First-principles data

Pd host with Ta solute at T = 600 K by DFT (r2SCAN) -> ΔG_seg at grain boundaries -0.005 eV, E_seg,min -0.159 eV, volume change per solute atom 1.225 Å^3
Er5Si3 on Si(001), with segregated Al by r2SCAN with HSE06 band edges (remark: this method failed its lab check; 4f levels left out) -> E_c − E_F at the interface 0.23 eV, E_F − E_v at the interface 0.89 eV